DFT results

Hf2N2IBr, sheet by r2SCAN+rVV10 (remark: doubtful) => electron affinity (EA) 4.35 eV
WSSe, sheet, bilayer, parallel stacking, S above a hollow site by PBE+D3(BJ) (remark: doubtful) => electron affinity (EA) 3.28 eV
ScGaS3, sheet by DFT (LDA) (remark: doubtful) => electron affinity (EA) 4.27 eV
WS2, sheet, two layers, parallel, S over S by PBE+D3(BJ) => electron affinity (EA) 3.86 eV
molybdenum(IV) sulfide, sheet, 2L, θ = 180°, S-over-hollow registry by MS2 => electron affinity (EA) 4.28 eV
ScBiSe2Te, sheet, 2L, θ = 180°, Te aligned over a subsurface Se atom by MS2 (remark: doubtful) => electron affinity (EA) 3.88 eV
indium monosulfide, sheet, bilayer, 0° twist, S atop S by optB88-vdW => electron affinity (EA) 5.25 eV
BiSbSeTe2, sheet, two layers, parallel, Te over Se by DFT (LDA) => electron affinity (EA) 4.74 eV
Y2Te2Se, sheet, two layers, turned 180°, Te over Te by PBE+D3(BJ) => electron affinity (EA) 5.02 eV
ZrS2, sheet, two layers, parallel, S over a deeper S by HSEsol => electron affinity (EA) 5.20 eV
SbGaSe2S, sheet, parallel bilayer, Se-on-S stacking by PBE+D3(BJ) (remark: doubtful) => electron affinity (EA) 4.85 eV
Al2TeSe, sheet, two layers, parallel, Se over Te by PBEsol+D3(BJ) (remark: doubtful) => electron affinity (EA) 3.79 eV